Calculated properties

At the WC level, AgAl2O3I in #8 (remark: doubtful: it includes the strain energy of another functional's geometry) shows a formation energy from the elements of -1.86 eV/atom.
According to HSE06, Rh2AlSi2 in #164 has a formation energy from the elements of -0.88 eV/atom.